DFT results

| compound | symmetry | case | method | remark | theoretical energy gap [eV] |
|---|---|---|---|---|---|
| TeSe2 | R-3m | two-dimensional crystal, 2 layers | HISS | - | 0.87 |
| In3P2As | Pmn21 | - | rVV10 | - | 0.00 |
| PtFeHf2Sb2 | I-42d | - | vdW-DF3-opt2 | - | 1.13 |
| Cd4BeSSe4 | R3m | (11-20) facet, 8.2 Å film | r2SCAN+D3(BJ) | - | 2.02 |
| ordered Ba0.5Ca0.5F | R-3m | (10-10) facet, 6.3 Å film | HSEsol | - | 0.00 |
| PbTi4SiN2 | P2/m | - | r2SCAN meta-GGA | - | 0.00 |
| In6N2AsPSb2 | Cm | - | HSE06 hybrid DFT | - | 0.00 |
| Al4NAsBiSb | Pm | - | optPBE-vdW | doubtful: the cells may differ in a second way, such as a distortion that only some of them made, so their differences needn't come from the stated change | 0.00 |
| Fe2P-type Pd2Ge | - | - | HISS+SOC | - | 0.00 |
| Pd2MgAs | Pnma | (001) facet, 5.6 Å film | HSE06 hybrid DFT | - | 0.00 |
| ordered In0.5Al0.5As0.5Sb0.5 | P3m1 | - | GW (G₀W₀@HSE06) | - | 0.78 |
| ordered PbS0.25Se0.5Te0.25 | P4/mmm | (110) facet, 9.2 Å film | HSE06 hybrid DFT | - | 0.91 |
| La2CaTe3 | P-3m1 | (10-10) facet, 7.8 Å film | DFT-LDA | - | 0.00 |
| Cu2NiCo | R3m | (11-20) facet, 6.2 Å film | HSE06 hybrid DFT | - | 0.00 |
| Zr5C4N | Immm | (010) facet, 9.3 Å film | BEEF-vdW | - | 0.00 |
| Hf5Te4 | I4/m | (101) facet, 10.5 Å film | r2SCAN meta-GGA | - | 0.00 |
| Hf3CaN | R-3m | - | LAK | - | 0.00 |
| Mg4Sc3Ag | P4/mmm | (110) surface, 9.8 Å film | HSE06 hybrid DFT | - | 0.00 |
| SnCuPd4 | C2/m | (100) facet, 9.0 Å film | HSE06 hybrid DFT | - | 0.00 |
| VCdO3 | Pnma | - | r2SCAN meta-GGA | - | 0.92 |
| δ′-Ti2N | I41/amd | (101) surface, 11.2 Å film | HISS | - | 0.00 |
| BaAl2Se4 | Cccm | - | HSE06 hybrid DFT | - | 4.05 |
| Ga3ZnCa | I-4m2 | - | HSE12 | - | 0.00 |
| GdKTe4 | P4/nbm | (100) facet, 10.1 Å film | HSE06 hybrid DFT | - | 1.49 |
| ScAuSn | P63mc | (10-10) surface, 11.8 Å film | HSE06 hybrid DFT | - | 0.00 |
| IrLa | P63/mmc | (10-10) facet, 7.7 Å film | HSE06 hybrid DFT | - | 0.00 |
| BiBa2I | R-3m | - | WC | - | 0.89 |
| Sc4AsTe3 | I4/mmm | - | DFT (PBEsol) | - | 0.00 |
| Mo2Ta | P4/mmm | (110) facet, 9.0 Å film | LDA (VWN) | - | 0.00 |
| Li4TeSeO8 | P2221 | - | DD-PBE0 | - | 4.90 |
| Rh3MnSc2 | P-3m1 | (11-20) facet, 8.8 Å film | HSE06 hybrid DFT | - | 0.00 |
| GdS2 | P21/c | (001) surface, 15.5 Å film | HSE06 hybrid DFT | - | 1.59 |